- interstitial F in loosely packed, low-density amorphous InGaZnO4 (4.75 g/cm³), site where it relaxes to a fluoride ion in charge state -1, F coordinated to two In atoms at 2.10 and 2.23 Å, E_F at the CBM, relative to ½F2: DD-PBE0 (remark: a learned potential made the glass; not checked against measurements; one site in one model; includes a lasting rearrangement of the glass) defect formation energy E^f[X^q] for q = -1 -4.58 eV
- the aqueous cleavage of the Ge-O bond of Ge(OH)-OGeOH (a cluster model of GeO) by F⁻, 3 further explicit waters, etchant at 1 mol/L, associative path: PBE0-D3(BJ)/SMD//B3LYP-D4 (remark: this method missed its lab check; the change with temperature is unreliable; counts from a minimum that may not be reached) per-bond log10 TST rate (rate in s⁻¹) for 1 M etchant at T = 80 °C 3.3
- the aqueous cleavage of the Si-N bond of SiF3-NHSiH3 (a cluster model of silicon nitride) by HF, 2 further explicit waters, etchant at 1 mol/L, associative path: LC-ωPBE-D3(BJ)/SMD//B3LYP-D4 (remark: this method missed its lab check; rough, as its top isn't a saddle; ωB97M-V's Si-N barriers are far below those from measured etch rates) Gibbs free energy barrier at 25 °C (largest rise from the reactants or any preceding minimum) 48.1 kJ/mol, per-bond log10 TST rate (rate in s⁻¹) for 1 M etchant at T = 25 °C 4.4
- orthorhombic molybdenum hemicarbide (Pbcn), Cl hopping between interstitial positions, highest saddle on the diffusion path lying in the (010) plane, nearest neighbours of Cl: 6 Mo, 4 C, host C displaced from lattice positions: r2SCAN minimum Cl-Mo distance 2.29 Å, minimum Cl-C distance 2.74 Å, shortest distance from Cl to the ideal lattice position of a remaining Mo atom 1.77 Å, Cl displacement from the center of the nearest C vacancy 1.9 Å
- adsorbate-free Ru(0001), O atom (bonded to P, and to Ru of the surface) of intact adsorbed BuPO3H2, adsorbate coverage of 0.63 per nm²: RPBE ΔSCF on r2SCAN+rVV10 geometries (remark: not checked against measurements) core-level O 1s binding-energy shift (relative to O bonded to P in gaseous BuPO3H2, after adding the adsorbate-free surface's work function) -0.39 eV
- F-covered amorphous SiO2 (4.1 F atoms/nm²), etch step (*O)SiF3 + CF3(g) → *OCF3 + SiF3(g) (CF3• breaking the last Si-O back bond, from the O side; once the site has reacted with 1 HF), site with one Si atom initially bonded to three F (1.56, 1.56, 1.57 Å) and one O (1.60 Å), 1.45 nm² surface cell: ωB97M-V//r2SCAN+rVV10 (remark: r2SCAN+rVV10 missed its lab check on barriers; includes a rearrangement after desorption; one patch of a glass that a learned potential made; one site of one small amorphous model; semilocal DFT tends to lower or remove radicals' barriers; the surface is metastable, as it has a lower form) highest overall barrier between any state and a later state, with the desorption step counted 2.65 eV
- bare monoclinic-phase HfO2 (001) substrate, surface Hf atom (bonded to 6 O; 0.9 Å below the adsorbate-free surface's top heavy atom) beside reacted HCOOH (split into CHO2 (on Hf) and H (on O)), adsorbate coverage of 0.95 per nm²: PBEsol ΔSCF on r2SCAN+rVV10 geometries (remark: its lab check passed, but had no case like this; the surface is metastable, as it has a lower form; other products may be lower; less sure for a transition metal in a compound) ΔBE(Hf 4f7/2) vs. the substrate peak 0.04 eV
- bare Ir(111), N atom (in C4H12N2Ti; bonded to 2 C and Ti) of the adsorbed product of the step Ti(NMe2)3* → Ti(NMe2)2* + NMe2* (earlier: Ti(NMe2)4 dissociates at its bond to NMe2), coverage 0.98 per nm²: PBEsol ΔSCF on r2SCAN+rVV10 geometries (remark: its lab check passed, but had no case like this; the product may have lower forms) BE(N 1s) relative to the Fermi edge with single-line experimental calibration 397.79 eV
- MIM structure with a monoclinic HfO2(010) dielectric and TiN(001) electrodes, Hf atom (bonded to 6 O at 2.14 to 2.48 Å and 1 Hf at 3.08 Å; 2.1 Å from the defect's centre; 3.1 Å into the monoclinic HfO2(010) from the electrode's outer plane) at an O vacancy (4.4 Å into the monoclinic HfO2(010) from the electrode's outer plane) in a stack: LAK ΔSCF on r2SCAN geometries (remark: atoms' shifts narrowly missed their lab check; one small model of the interface; the stack has a lower, rebuilt form; without the defect, a final state screened by an electron from the metal, up to 1 eV under the poorly screened one; a final state screened by an electron from the metal, up to 1 eV under the poorly screened one; the frozen core made Hf's shifts 21% too large in test molecules) Hf 4f core-level shift relative to the same atom in the defect-free structure -0.56 eV
- monoclinic zirconium(IV) oxide (P21/c), La(Zr)-N(O) complex, charge +1, spin 1/2, on the O site with 3 Zr at a mean 2.09 Å, about C1 symmetry, nucleus: N with 1 O at 1.38 Å, 2 Zr at 2.18 to 2.31 Å and 1 La at 2.94 Å, part of the defect and with the most spin: HSE06 isotropic part of the nitrogen-14 hyperfine tensor 31.5 MHz, axial part b of the ¹⁴N hyperfine interaction (A∥ = a_iso + 2b) 39.7 MHz, ¹⁴N NQCC -6.66 MHz, nuclear quadrupole coupling asymmetry η 0.53, Voronoi spin population of the atom 0.774 electrons, site-projected net spin of s character (PAW sphere) 0.021 electrons
- an N vacancy with added O near the interface of Si3N4 on the polar faces of GaN, 6.0 Å into the GaN from interface 2, the N face, (000-1), of GaN against Si3N4: HISS (remark: one site in one model; shallow levels aren't counted) defect charge q stable over the whole GaN bandgap 1 e
- gallium mononitride, P(N)-N(i) complex, charge 0, spin 1/2, about Cs symmetry, nucleus: N with 4 Ga at 1.91 to 1.96 Å, 3.03 Å from the atom with the most spin, mean of 2 alike: HSE06 isotropic part of the nitrogen-14 hyperfine tensor 9.50 MHz, axial part b of the ¹⁴N hyperfine interaction (A∥ = a_iso + 2b) 1.21 MHz, ¹⁴N NQCC -1.11 MHz, nuclear quadrupole coupling asymmetry η 0.60, Voronoi spin population of the atom 0.026 electrons, site-projected net spin of s character (PAW sphere) 0.003 electrons
- reaction Al(C2H5)(dmap)* → Al(C2H5)* + dmap* on Al/Cu-terminated θ-CuAl2(101), dmap: 1-dimethylamino-2-propoxide: harmonic transition-state theory on rev-vdW-DF2 (remark: this method missed its lab check on barriers) log10 of the forward rate constant in s⁻¹ at 200 °C -1.1, log10 of the forward rate constant in s⁻¹ at 300 °C 1.5, log10 of the forward rate constant in s⁻¹ at 400 °C 3.4, log10 of the reverse rate constant in s⁻¹ at 300 °C, per site at unit coverages 4.6
- the gas-phase dissociation IrCp(vtms) → Ir(vtms) + Cp, vtms: vinyltrimethylsilane: PBE0-D3(BJ)//ωB97X-D3(BJ) (remark: not checked against measurements) bond cleavage energy at 0 K 4.28 eV
- ordered Hf0.5Zr0.5O2 (Pc), Al(Zr)-H(i) complex, polar orthorhombic phase, Hf and Zr in alternate (001) planes, charge -1, spin 1/2, about C1 symmetry, nucleus: Hf with 7 O at 2.05 to 2.27 Å, 3.28 Å from the atom with the most spin: DD-PBE0 on HSE06 geometries (remark: this charge is never the stable one) Voronoi spin population of the atom 0.105 electrons
- bare Mo(110), band of the antisymmetric deformation of CH3 bonded to Mo and Si (mixed with the umbrella of CH3 bonded to Mo and Si; the lower in wavenumber of 2 such; 2 modes per cell) at the reacting site before the step F* + SiMe3* → SiMe3F (earlier: SiMe3F dissociates at its bond to F), 1.1 nm² cell: r2SCAN+rVV10 proportion of the band due to the named motion 62 %
- transfer of one chlorine atom from Al(CH3)2Cl* to the surface, leaving Al(CH3)2*, on RhAl(110) (Al/Rh-terminated, 3.0 preadsorbed CH2CHCH2/nm²), supercell area of 1.01 nm²: harmonic transition-state theory on optB88-vdW//rev-vdW-DF2 (remark: the same calculation in rev-vdW-DF2 missed its lab check on clean surfaces' barriers; may be too fast, as any rise to the separated fragments isn't counted) log10 of the forward rate constant in s⁻¹ at 200 °C 5.6, log10 of the forward rate constant in s⁻¹ at 300 °C 6.9, log10 of the forward rate constant in s⁻¹ at 400 °C 7.8, log10(s_r) at 300 °C, with s_r the reactive sticking coefficient without blocking by the layer 0.0
- substitutional platinum on an palladium site in a-Pd80Si20, avg. over sites: r2SCAN (remark: this method missed its lab check; a learned potential made the glass; sites were chosen for an easy hop of the host's atom) ΔQ relative to Pd self-diffusion (ΔE_m − E_b, vacancy mechanism, E_b > 0 for attraction) 0.09 eV
- zinc-blende InP (F-43m), P on In's site next to Si on In's site, in its lowest form at each charge: HSE06 relaxation volume of the defect with charge +1, electron chemical potential at the VBM -25.4 Å³, Ω_rel for q = +1 with E_F at the conduction-band minimum -11.2 Å³, min. slope of formation energy vs. (001) biaxial tensile strain across orientational variants of the defect, q = +1, E_F = VBM 20 meV/%, biaxial strain coefficient of the defect formation energy ((001) plane, tensile positive), highest value over all orientations, charge state +1, Fermi energy at the valence-band edge 143 meV/%, lowest slope of formation energy vs. tensile strain among defect orientations, uniaxial stress along [110], charge +1, Fermi level at the valence band maximum -80 meV/%, max ∂E_form/∂ε for [110] uniaxial stress, tension positive, maximum taken over orientations, charge state q = +1, ε_F = VBM 109 meV/%
- the first transition state in the aqueous cleavage of the Si-N bond of Si(OSiH3)(NH2)2-NHSiH3 (a cluster model of silicon oxynitride) by water (helped by NH3), 3 further explicit waters, etchant at 1 mol/L, associative path; at this point: Si-O forms: ωB97M-V/SMD//B3LYP-D4 Wiberg bond order between the central Si and the leaving N 0.76, partial charge on the central Si from IAO population analysis 1.76 e, IAO charge on the leaving N -1.18 e, bond order (Wiberg) of the nascent Si–O bond 0.18
- hexagonal germanium(IV) oxide, F(O)-Hf(Ge) complex, charge 0, spin 1/2, about C1 symmetry, nucleus: O with 1 Ge at 1.73 Å and 1 Hf at 1.93 Å, 3.39 Å from the atom with the most spin: r2SCAN on HSE06 geometries (remark: this charge is never the stable one; in a test radical the isotropic part was over 25% off the all-electron value) Fermi contact hyperfine coupling a_iso of ¹⁷O -21.1 MHz, ¹⁷O anisotropic HFCC A_aniso (A∥ = A_iso + 2A_aniso) -1.90 MHz
- F-Si(100) surface (2×1, 1 F on each dimer atom), etch step (*Si)2(*SiF)SnF + F2(g) → (*Si)(*SiF)SnF2 + *SiF (F2 breaking the Sn-Si back bond; Sn in place of the reacting Si atom), cell area 1.18 nm²: RPBE//r2SCAN+rVV10 (remark: not checked against measurements) E_rxn (product minus isolated reactants) -5.49 eV
- bare amorphous Al2O3, surface O atom (bonded to 4 Al; 2.6 Å below the adsorbate-free surface's top heavy atom; one of 2 alike) beside reacted GaMe3 (split into C2H6Ga (on O) and CH3 (on Al)), coverage 0.90 per nm²: PBEsol ΔSCF on r2SCAN+rVV10 geometries (remark: its lab check passed, but had no case like this; one small patch, and a learned potential made the glass; other products may be lower) O 1s core ionization energy (relative to the vacuum level of the surface with no adsorbate, calibrated using one experimental peak) 537.15 eV, ΔBE(O 1s) vs. the substrate peak 0.26 eV
- Li/Ta co-substituted GaN in the layered hexagonal phase, kept flat, with cation-site fractions of 12.5% and 12.5%, respectively, fully relaxed, single Ga36Li6Ta6N48 SQS: r2SCAN+rVV10 average Bader charge of Ga 1.69 e, average Bader charge of Ta 2.54 e, average Bader charge of Li 0.88 e, average Bader charge of N -1.69 e
- hydrogen-doped TiO2 in the anatase (I41/amd) structure (H on 0.781% of O sites, 4.6×10²⁰ H atoms per cm³), periodic dopants in charge state q = 0, undoped lattice parameters from r2SCAN, w/o SOC: r2SCAN (remark: not checked against measurements) height of the Fermi level above the conduction band bottom for rigid-band doping of the pure crystal to the same free-electron density 0.213 eV, rigid-band DOS at E_F of the host at the same n-type carrier concentration 3.6e+21 per eV per cm³
- bare (010) surface of β-Ga2O3, band of the rock of CH3 bonded to Si (the highest in wavenumber of 3 such; 3 modes per cell) at the reacting site after the step SiMe3(NMe2) → SiMe3* + NMe2*, 1.4 nm² surface cell: r2SCAN+rVV10 (remark: the product may have lower forms) proportion of the band due to the named motion 70 %
- O vacancy plus H close to the interface between amorphous SiO2 and β-phase Ga2O3(-201), 1.0 Å into β-Ga2O3 from interface 1: HISS (remark: one site in one model; the passivant doesn't stay bonded at the defect; an unsure charge correction; its depth differs with its charge; the same calculation in HSE06 missed its lab check) ε(+3/+1) − E_VBM(β-Ga2O3) 3.48 eV
- amorphous SiOCN with 11 at.% H (Si40O40N18C10H14 model), reaction Si-O + HCl → Si-Cl + H-O of one molecule with one Si-O bond, for one representative 1.62 Å Si–O bond, attacked Si coordinated by 3 O and 1 N, leaving O by 2 Si, Si–O–Si angle 120°: PBE0-D3(BJ) on r2SCAN+rVV10 geometries (remark: the glass is a bond-switching model; the attacked bond doesn't fully break; a higher saddle may lie on the way) computed supercell bandgap at the Γ point in the transition state 5.70 eV
- (Si, C)-codoped zb-AlN (Si on 4.17% of cation sites, C on 4.17% of anion sites), fully relaxed, single Al46Si2C2N46 SQS: r2SCAN+rVV10 effective coordination number of aluminum 4.0, mean bond length at Al sites 1.894 Å, effective coordination number of silicon 4.0, mean bond length at Si sites 1.802 Å, effective coordination number of nitrogen 4.0, mean bond length at N sites 1.889 Å
- hexagonal elemental cadmium (P63/mmc), cleavage along the (0001) plane: r2SCAN (remark: this method missed its lab check; leaves out plastic flow and lattice trapping) ideal brittle (Griffith) fracture toughness under mode I loading 0.151 MPa m^0.5
- product complex of the gas-phase protolysis Sc(Me-amd)Cp2 + HCOOH → Sc(HCOO)Cp2 + HMe-amd, singlet; HMe-amd: N,N'-dimethylacetamidine, Me-amd: N,N'-dimethylacetamidinate: ωB97X-D3(BJ) Sc-N bond length (bond that breaks during the reaction) 2.28 Å, MBO of the Sc–N bond that breaks in the reaction 0.45, H-O bond length (bond that breaks during the reaction) 1.93 Å, MBO of the H–O bond that breaks in the reaction 0.07, Sc–O distance (bond formed in the reaction) 2.04 Å, Mayer bond order of the Sc–O bond formed in the reaction 0.51
- amorphous Si:H at 10 at.% H concentration (cell composition H12Si108), reaction Si-H + HCl → Si-Cl + H2 of one molecule with one Si-H bond, typical-bond average, N = 3: rev-vdW-DF2 on r2SCAN+rVV10 geometries (remark: barely checked against measurements; a learned potential made the glass; probably about 0.2 eV too low, to judge by coupled cluster on molecules) E_TS − E(lowest state of the molecule beside the bond) 0.13 eV